Calculated properties

With HSE06, we obtain for an O dangling bond (backed by one Si) with added F near the interface of SiO2 on Si(001) (model 2) (3.8 Å into the amorphous SiO2 from interface 2) (remark: one site in one model; its depth differs with its charge; the site was built around H, so may be tight; a lower structure may be missing; the passivant doesn't stay bonded at the defect; the defect moves or rebonds away from this site; not checked against measurements) a passivation energy relative to F2 molecules (negative if exothermic) with the Fermi level at Si midgap of -1.91 eV and an energy of the passivation reaction consuming HF and liberating 1/2 H2, for a Fermi level in the middle of the Si gap (negative values exothermic) of 0.99 eV.
Calculations on an N dangling bond (backed by two Si) with added F near the interface of Si3N4 on the polar faces of GaN (5.4 Å into the amorphous Si3N4 from interface 1, the Ga face, (0001), of GaN against Si3N4) with HISS (remark: one site in one model; the site was built around H, so may be tight; a lower structure may be missing; the passivant doesn't stay bonded at the defect; the defect moves or rebonds away from this site; not checked against measurements) yield a passivation reaction energy relative to F2 molecules, with the Fermi level at GaN midgap (negative if exothermic) of -2.34 eV and an energy of passivation by HF with release of 1/2 H2 (exothermic if negative), Fermi level at mid-gap of GaN of 0.70 eV.
Calculations on the arsenic-vacancy–fluorine complex near the interface of Al2O3-capped cation-terminated In0.5Ga0.5As(001) (2.0 Å below interface 1 on the In0.5Ga0.5As side, top Al2O3/cation-terminated In0.5Ga0.5As(001) interface) with HSE06 (remark: one site in one model; includes a wider rearrangement of the stack; not checked against measurements) yield a passivation reaction energy relative to F2 molecules, with the Fermi level at In0.5Ga0.5As midgap (negative if exothermic) of -3.49 eV and an energy of passivation by HF with release of 1/2 H2 (exothermic if negative), Fermi level at mid-gap of In0.5Ga0.5As of -0.59 eV.
With HISS, we obtain for an O vacancy with added 2 F near the interface of amorphous Al2O3 on SnO(001) (d_int = 1.1 Å (in a-Al2O3, from interface #1)) (remark: one site in one model; not checked against measurements) a passivation reaction energy relative to F2 molecules, with the Fermi level at SnO midgap (negative if exothermic) of -11.15 eV and a passivation reaction energy (negative if exothermic) from 2 HF, releasing H2 (Fermi level at mid-gap of SnO) of -5.07 eV.